First-principles data

[PBE] In₃As₂P in P3m1 (remark: doubtful: it includes the strain energy of another functional's geometry): heat of formation = -0.22 eV per atom
[MS2] PtPdGe₂ in P2₁/c, (2,2) superlattice (remark: doubtful: it includes the strain energy of another functional's geometry): heat of formation = -0.50 eV per atom
[LDA] CoMoTa₂ in Fm3̄m (remark: doubtful: it includes the strain energy of another functional's geometry): heat of formation = -0.11 eV per atom
[PET-OMat-S (machine-learned potential)] Co2AgPd in P-6m2, 3 + 3 superlattice: heat of formation = 0.27 eV per atom
[MS2] BiLa₄SbO₄ in P4/mmm, (1,1) superlattice (remark: doubtful: it includes the strain energy of another functional's geometry): heat of formation = -2.84 eV per atom
[PBE+D3] CdZnO2 in P3m1 (remark: doubtful: it includes the strain energy of another functional's geometry): heat of formation = -1.19 eV per atom
[r²SCAN] Th2Sn3Bi3 in R-3m, 1 + 1 superlattice: heat of formation = -0.38 eV per atom
[r²SCAN] MoTaS₄ in Cm (remark: doubtful: it includes the strain energy of another functional's geometry): heat of formation = -1.08 eV per atom
[optB88-vdW] HfMoN2 in P-3m1 (remark: doubtful: it includes the strain energy of another functional's geometry): heat of formation = -1.24 eV per atom
[PBEsol] CdSnSeS in R3̄m, (2,2) superlattice: heat of formation = -0.46 eV per atom
[PBEsol] CoNiTa4 in P4/nmm, 2 + 2 superlattice: heat of formation = 0.31 eV per atom
[LDA] Ge₄S₂TeSe in Pm, (2,2) superlattice (remark: doubtful: it includes the strain energy of another functional's geometry): heat of formation = -0.33 eV per atom
[PBE] MgCdZn2O4 in Pm, 2 + 2 superlattice (remark: doubtful: it includes the strain energy of another functional's geometry): heat of formation = -1.53 eV per atom
[r²SCAN] NiCoSi₂Ge₂ in P4mm, (1,1) superlattice (remark: doubtful: it includes the strain energy of another functional's geometry): heat of formation = -0.23 eV per atom
[SevenNet-0 (machine-learned potential)] MnFe2Co in Pmmm: heat of formation = -0.06 eV per atom
[rev-vdW-DF2] GeSb₂Se₄, two-dimensional crystal: heat of formation = -0.20 eV per atom